compound; space group; method; remark; highest optical phonon frequency at Γ [cm⁻¹]
HgCdS2; R3m; PET-OMAD-S (machine-learned potential); without LO-TO splitting; 290
Cd2Si; Fm-3m; GGA-PBEsol; without LO-TO splitting; 194
NiCo5Al2; I4/mmm; GGA-PBEsol; without LO-TO splitting; 376
Ni4Ti; R-3m; PET-OMat-S (machine-learned potential); without LO-TO splitting; 287
W3Co2Al3; P-62m; GGA-PBEsol; without LO-TO splitting; 356
NiAuPt4Co2; P4mm; EAM (force field); without LO-TO splitting; 241
K2Sb2SSe3; P1; SevenNet-l3i5 (machine-learned potential); without LO-TO splitting; 293
Sn3CoMn2; Cmmm; PET-OMat-S (machine-learned potential); without LO-TO splitting; 254
MoHf2Si2; C2/m; PET-OMat-S (machine-learned potential); without LO-TO splitting; 501
CdLi2GeS3Te; Cm; MACE-MPA-0 (machine-learned potential); without LO-TO splitting; 340
CrAl4; I4/m; PET-OMat-S (machine-learned potential); without LO-TO splitting; 379
ZnPd4Sr2Si3; P-4m2; SevenNet-0 (machine-learned potential); without LO-TO splitting; 273
CoLaGe; I41md; SevenNet-l3i5 (machine-learned potential); without LO-TO splitting; 218
NiZrSi2; Cmcm; GGA-PBEsol; without LO-TO splitting; 502
Eu2HgSeTe2; I4/mmm; GGA-PBEsol; without LO-TO splitting; 170
SnGeSi4N8; Pm; PET-MAD-S 1.6+D3(BJ) (machine-learned potential); without LO-TO splitting; 1080
Al3Pt2U; P6/mmm; r²SCAN; "not the ground state; doubtful; without LO-TO splitting"; 462
rock-salt YS; -; PET-MAD-S 1.6 (machine-learned potential); without LO-TO splitting; 284
Fe6CoPt2Ru; P4mm; SevenNet-0 (machine-learned potential); without LO-TO splitting; 277
RhTiCoSe4; Cm; PET-OMat-S (machine-learned potential); without LO-TO splitting; 301
Au6InSb; I4/mmm; GGA-PBEsol; without LO-TO splitting; 158
CdScAu; P-62m; PET-OMat-S (machine-learned potential); without LO-TO splitting; 189
ZrAl2PbO6; Amm2; GGA-PBEsol; without LO-TO splitting; 792
MnVTa; Imma; SevenNet-l3i5 (machine-learned potential); without LO-TO splitting; 333
ZnInAlSeTe3; P1; MACE-MPA-0 (machine-learned potential); without LO-TO splitting; 313
ordered Mn8Sn0.5Ge0.5; C2/m; PET-OMat-S (machine-learned potential); without LO-TO splitting; 306
Mo4Nb; C2/m; MACE-MPA-0 (machine-learned potential); without LO-TO splitting; 245
Sr2Cs2AsSb; P4mm; r²SCAN; without LO-TO splitting; 145
Mg3In2Ga3; Immm; PET-OMAD-S (machine-learned potential); without LO-TO splitting; 244
W3C2; Cmcm; HISS; without LO-TO splitting; 785
ZnTi8C4; I4/m; PET-OMAD-S (machine-learned potential); without LO-TO splitting; 689
HoTeH; P-6m2; PET-OMat-S (machine-learned potential); "not the ground state; without LO-TO splitting"; 901